Zn₂InGaO₅ (space group #194) by self-consistent phonons (a learned potential corrected by r2SCAN, on DFT's structure as the potential relaxed it when warm) -> SCPH atomic volume at 300 K using an r2SCAN-corrected potential 11.83 Å^3/atom, anharmonicity measure σ at 300 K from SCPH with an r2SCAN-corrected potential 0.24